formula, symmetry, method, computed energy band gap [eV]
B8N7As, No. 42, PBE0@PBE, 3.2